Simulation summary

Task: estimate the DFT (PBEsol) result for ordered Ba0.5Sr0.5HfO3 [Pm].
Answer: formation energy from the elements -3.24 eV per atom

Q: What does DFT (r2SCAN) give for Ga8P6AsSb [Amm2]?
A: The formation energy from the elements is -0.44 eV per atom.

Q: What does PET-MAD-S 1.6 (machine-learned potential) give for Cs2CaCl4 [I4/mmm]?
A: The formation energy from the elements is -2.54 eV per atom.

Q: What does DFT (r2SCAN) give for Cd2P3I [C2/c]?
A: The formation energy from the elements is -0.37 eV per atom.

Task: estimate the DFT (LDA) result for Nb3Se2 [I4/mmm].
Answer: formation energy from the elements -0.65 eV per atom

Task: estimate the hybrid DFT (HSE06) result for Pb4CdSe2STe2 [Cm].
Answer: formation energy from the elements -0.51 eV per atom

Q: What does PET-MAD-S 1.6+D3(BJ) (machine-learned potential) give for ordered Cs0.5Rb0.5ICl6 [R-3m]?
A: The formation energy from the elements is -0.88 eV per atom.

Task: estimate the r2SCAN+D3(BJ)-ATM+SOC result for Sb2SeTe2 [P2/m] (remark: doubtful: it includes the strain energy of another functional's geometry).
Answer: formation energy from the elements -0.15 eV per atom

Task: estimate the hybrid DFT (HSE06) result for Ta3Ni [Pm-3n] (remark: doubtful: it includes the strain energy of another functional's geometry).
Answer: formation energy from the elements -0.04 eV per atom

Task: estimate the DFT (r2SCAN) result for Ba2LiCuAs2 [Amm2].
Answer: formation energy from the elements -0.95 eV per atom

Q: What does hybrid DFT (HSE06) give for Mg2GaAl2 [P2/m] (remark: doubtful: it includes the strain energy of another functional's geometry)?
A: The formation energy from the elements is -0.02 eV per atom.

Q: What does hybrid DFT (HSE06) give for Ir2Si [Pnma] (remark: doubtful: it includes the strain energy of another functional's geometry)?
A: The formation energy from the elements is -0.62 eV per atom.

Q: What does SevenNet-l3i5 (machine-learned potential) give for KGeF2Cl [P2_1/m]?
A: The formation energy from the elements is -2.14 eV per atom.

Task: estimate the r2SCAN+rVV10 result for Ca2ScPd4Ge3 [P-4m2].
Answer: formation energy from the elements -0.80 eV per atom

Q: What does hybrid DFT (HSE06) give for CaZr4Zn5 [P4/mmm] (remark: doubtful: it includes the strain energy of another functional's geometry)?
A: The formation energy from the elements is -0.25 eV per atom.

Task: estimate the DFT (PBEsol) result for ULa2O6 [P-3m1].
Answer: formation energy from the elements -3.39 eV per atom